Calculated properties

monoclinic ZrO2(010) between TiN(001) electrodes with 5.5 more O per nm², interstitial O (2.5 Å into the monoclinic ZrO2(010) from the electrode's outer plane; nearest its centre are O at 0.0 Å, Ti at 1.7 Å and Zr at 2.3 Å) in a stack by PBEsol on r2SCAN geometries (remark: atoms' shifts narrowly missed their lab check; one small model of the interface; includes a wider rearrangement of the stack; atoms move off their sites) -> defect-induced initial-state Ti 2p core-level shift for one atom 1.7 Å from the defect center -0.02 eV, defect-induced initial-state Zr 3d core-level shift for one atom 2.3 Å from the defect center -0.16 eV, defect-induced initial-state Zr 3d core-level shift for one atom 2.4 Å from the defect center -0.03 eV, defect-induced initial-state O 1s core-level shift for one atom 2.4 Å from the defect center -0.29 eV, initial-state O 1s BE shift due to the defect for the atom with the 3rd highest of 3 distinct values 2.5 Å from its center -0.21 eV, initial-state O 1s core-level shift (CLS) in binding energy due to the defect for a single atom at 2.5 Å from its centre (2nd highest in value of 3 inequivalent sites there) -0.05 eV